First-principles data

Calculations on the scandium silver carbide Sc2AgC in R-3m, no. 166 with HSE06 yield an average volume per atom of 17 Å3/atom.
With LDA, we obtain for the hafnium telluride Hf3Te2 in I4/mmm, no. 139 an average volume per atom of 23 Å3/atom.
Calculations on Hf2TiN2 in R-3m with HSE12 yield an average volume per atom of 13 Å3/atom.
With GGA-PBEsol, we obtain for the niobium carbide Nb2C in P-3m1, no. 164 ((10-10) biaxial strain, ε = +2.4%) an average volume per atom of 14 Å3/atom.